Q: What does DFT-r2SCAN give for KAg3ClF5 in Pm (remark: doubtful: the cell and its end members may not have kept one structure)?
A: The KAg3Cl6–KAg3F6 mixing energy (Cmmm endmembers as reference) is 17.86 meV/atom.